the gas-phase ligand exchange Pt(MeCp)(CH3)3 + GeH4 → PtH(MeCp)(CH3)2 + GeH3CH3 | PW6B95-D3(BJ) on a saddle from the learned potential OrbMol-v2 (remark: not checked against measurements; DFT didn't confirm this saddle) | singlet transition-state energy without ZPE relative to the free reactants: 139.7 kJ/mol
gas-phase abstraction from ScBr$_{3}$ by SiCl$_{3}$ to form ScBr$_{2}$ and SiBrCl$_{3}$ | ωB97M-V on a saddle from the learned potential OrbMol-v2 (remark: not checked against measurements; DFT didn't confirm this saddle) | TS electronic energy relative to isolated reactants (doublet surface): -45.6 kJ/mol
gas-phase oxidative addition Ru(Me-amd)2(CO) + CH4 → RuH(Me-amd)2(CH3)(CO), Me-amd: N,N'-dimethylacetamidinate | PBE0-D3(BJ) on a saddle from the learned potential OrbMol-v2 (remark: not checked against measurements; DFT didn't confirm this saddle) | zero-point-exclusive TS energy relative to the reactants at infinite separation (S = 0 path, elementary step 1 of 2): 25.4 kJ/mol
exchange reaction MoOF$_{4}$(g) + Zn(C$_{2}$H$_{5}$)$_{2}$(g) → MoO(C$_{2}$H$_{5}$)F$_{3}$(g) + Zn(C$_{2}$H$_{5}$)F(g) | r²SCAN-D4 on a saddle from the learned potential OrbMol-v2 (remark: not checked against measurements; DFT didn't confirm this saddle) | singlet transition-state energy without ZPE relative to the free reactants: -1.6 kJ/mol
protonolysis reaction W(CH$_{3}$O)$_{2}$Cl$_{3}$(g) + CH$_{3}$OH(g) → W(CH$_{3}$O)$_{3}$Cl$_{2}$(g) + HCl(g) | PW6B95-D3(BJ) on a saddle from the learned potential OrbMol-v2 (remark: not checked against measurements; DFT didn't confirm this saddle; strong spin-orbit coupling is left out) | TS electronic energy relative to isolated reactants (doublet surface): -7.8 kJ/mol
exchange reaction CuI(g) + TiCl$_{4}$(g) → CuCl(g) + TiCl$_{3}$I(g) | r²SCAN-D4 on a saddle from the learned potential OrbMol-v2 (remark: not checked against measurements; DFT didn't confirm this saddle) | zero-point-exclusive TS energy relative to the reactants at infinite separation (S = 0 path, elementary step 1 of 2): -65.3 kJ/mol
the gas-phase addition CrO2Cl2 + NH3 → Cr(NH2O)(OH)Cl2 | ωB97M-V on a saddle from the learned potential OrbMol-v2 (remark: not checked against measurements; DFT didn't confirm this saddle) | zero-point-exclusive TS energy relative to the reactants at infinite separation (S = 0 path, elementary step 2 of 2): 48.1 kJ/mol
oxidative addition RuH$_{2}$(PF$_{3}$)$_{3}$(g) + SiH$_{2}$Cl$_{2}$(g) → RuH$_{3}$(SiHCl$_{2}$)(PF$_{3}$)$_{3}$(g) | PBE0-D3(BJ) on a saddle from the learned potential OrbMol-v2 (remark: not checked against measurements; DFT didn't confirm this saddle) | zero-point-exclusive TS energy relative to the reactants at infinite separation (S = 0 path, elementary step 2 of 2): -120.4 kJ/mol
protonolysis reaction RhF6 + (CH3)2NNH2 → Rh(CH3N(CH3)NH)F5 + HF in the gas phase | PBE0-D3(BJ) on a saddle from the learned potential OrbMol-v2 (remark: not checked against measurements; DFT didn't confirm this saddle) | transition-state electronic energy relative to the separated reactants (quartet path): -206.4 kJ/mol
the gas-phase ligand exchange In(C2H5)(CH3)2 + Zn(C2H5)2 → In(C2H5)2(CH3) + Zn(C2H5)(CH3) | ωB97M-V on a saddle from the learned potential OrbMol-v2 (remark: not checked against measurements; DFT didn't confirm this saddle) | singlet transition-state energy without ZPE relative to the free reactants: -27.7 kJ/mol
the gas-phase addition WOF4 + HCOOH → W(HCOO)(OH)F4 | PBE0-D3(BJ) on a saddle from the learned potential OrbMol-v2 (remark: not checked against measurements; DFT didn't confirm this saddle) | singlet transition-state energy without ZPE relative to the free reactants: 8.6 kJ/mol
protonolysis reaction WH$_{2}$F$_{4}$(g) + H$_{2}$(g) → WH$_{3}$F$_{3}$(g) + HF(g) | PBE0-D3(BJ) on a saddle from the learned potential OrbMol-v2 (remark: not checked against measurements; DFT didn't confirm this saddle) | singlet transition-state energy without ZPE relative to the free reactants: 86.4 kJ/mol
the gas-phase protolysis NbH3Cp2 + HI → NbH3CpI + CpH | PBE0-D3(BJ) on a saddle from the learned potential OrbMol-v2 (remark: not checked against measurements; DFT didn't confirm this saddle) | zero-point-exclusive TS energy relative to the reactants at infinite separation (S = 0 path, elementary step 1 of 2): 86.8 kJ/mol
the gas-phase ligand exchange MoH2(O)Cl2 + SiH4 → MoH3(O)Cl + SiH3Cl | ωB97M-V on a saddle from the learned potential OrbMol-v2 (remark: not checked against measurements; DFT didn't confirm this saddle) | singlet transition-state energy without ZPE relative to the free reactants: 76.0 kJ/mol
gas-phase silylation reaction RuCl4 + Si2Cl6 → Ru(SiCl3)Cl3 + SiCl4 | r²SCAN-D4 on a saddle from the learned potential OrbMol-v2 (remark: not checked against measurements; DFT didn't confirm this saddle; a ground state's spin is unsure) | singlet transition-state energy without ZPE relative to the free reactants: 74.2 kJ/mol
gas-phase ligand exchange Ir(EtCp)(cod) + AlH3 → IrH(cod) + AlH2(EtCp), cod: 1,5-cyclooctadiene | ωB97M-V on a saddle from the learned potential OrbMol-v2 (remark: not checked against measurements; DFT didn't confirm this saddle) | zero-point-exclusive TS energy relative to the reactants at infinite separation (S = 0 path, elementary step 2 of 2): -66.6 kJ/mol